Compound & Space group & Case & Theory & Remark & Result \\
\hline
intermetallic LaAgAu₃In & R3m & - & PBE0-1/3 & doubtful: it includes the strain energy of another functional's geometry & alloy formation enthalpy from the F4̄3m parent compounds LaAg₄In and LaAu₄In -20.63 meV per atom \\
NbOsAs & F-43m & - & revTPSS & - & formation energy from the elements -0.20 eV atom⁻¹ \\
fergusonite LaNbO₄ & C2/c & +1% biaxial strain parallel to (010) & DFT-r2SCAN & - & maximum first-shell bond length around oxygen 1.906 Å; out-of-plane strain ε⊥ for the (010) orientation -0.794 % \\
Mg2 S1 Te3 Zn2 & Pm & - & PET-OMat-S (machine-learned potential) & - & formation energy from the elements -0.69 eV atom⁻¹ \\
Ba2HgO2Cl2 & C2/m & - & DFT-PBEsol & - & Hill-averaged shear modulus GH 14.27 GPa; VRH Young's modulus 38.30 GPa; ν_VRH 0.342; speed of sound (longitudinal, polycrystalline) 3.223 km/s; polycrystalline shear wave velocity 1.581 km/s \\
intermetallic NbNi₂ & Cmcm & - & DFT (LDA) & doubtful: it includes the strain energy of another functional's geometry & formation energy from the elements -0.25 eV atom⁻¹ \\
Al1 As1 O4 & Fd3̄m & - & TASK & - & mh* (harmonic average over directions) 2.547 m0 \\
In₂S (indium sulfide) & P3̄m1 & - & WC & - & density of states within about 0.2 eV of the Fermi energy 0.299 states/eV per atom; ⟨vF⟩ 7.946 10⁵ m/s \\
Ca₂SnS₃ (calcium tin sulfide) & P3̄m1 & - & DFT-r2SCAN & - & mh* (harmonic average over directions) 0.462 m0 \\
Al1 B2 Ga1 Sb4 & Cm & - & DFT-r2SCAN & - & formation energy from the elements 0.16 eV atom⁻¹ \\
SrCaO₂ (strontium calcium oxide) & I4₁/amd & - & r2SCAN+D3(BJ)-ATM & - & formation energy from the elements -3.13 eV atom⁻¹ \\
LaPd2Pt2Ag & Imm2 & - & DFT-r2SCAN & - & incompressibility 148 GPa \\
InAl3P2As2 & R3m & - & DFT-HSE06 & - & calculated direct band gap 2.487 eV \\
Ba2Zn2AsSbF2 & P4mm & -1.5% uniaxial strain along [100] & PBE0-1/3 & - & calculated direct band gap 1.688 eV \\
Al3 B1 P3 Sb1 & P3m1 & at 4 gigapascals & PET-OMat-S (machine-learned potential) & - & average volume per atom 19.3 Å³/atom \\
In4GaN5 & R-3m & - & CAM-B3LYP & - & average volume per atom 11.8 Å³/atom \\
Na₃Ag₂AuF₆ (sodium silver gold fluoride) & C2/m & - & PET-MAD-S 1.6 (machine-learned potential) & - & Hill-averaged shear modulus GH 7.37 GPa; VRH Young's modulus 20.79 GPa; maximum zone-centre phonon frequency ω_max of the modelled cell 521.2 cm⁻¹; ν_VRH 0.410; speed of sound (longitudinal, polycrystalline) 2.974 km/s; polycrystalline shear wave velocity 1.159 km/s \\
YCrF₆ (yttrium chromium fluoride) & R3̄ & -4.5% (0001) biaxial strain, out-of-plane dimension fixed & PET-OMat-S (machine-learned potential) & - & min. optical phonon freq. at Γ (imag. as negative) 73.58 cm⁻¹ \\
Ru2Pt3 & R-3m & +2.4% biaxial strain in the (0001) plane & DFT (LDA) & - & density of states within about 0.2 eV of the Fermi energy 1.176 states/eV per atom \\
Sr₃N₂ (strontium nitride) & C2/m & - & DFT-r2SCAN & without LO-TO splitting & maximum zone-center phonon frequency (no LO-TO splitting) 474 cm⁻¹ \\
intermetallic Sr₂Cu & I4/mmm & - & DFT-HSE06 & - & formation energy from the elements 0.03 eV atom⁻¹ \\
B3GaAs4 & P3m1 & - & SevenNet-0 (machine-learned potential) & - & formation energy from the elements 0.00 eV atom⁻¹ \\
MgBeZnTe₃ (magnesium beryllium zinc telluride) & Imm2 & - & MACE-MPA-0 (machine-learned potential) & - & average volume per atom 28.8 Å³/atom \\
Tl2VF6 & Fm-3m & +1.6% uniaxial strain along [111] & optB88-vdW & - & magnetic moment per atom 0.11 μB/atom \\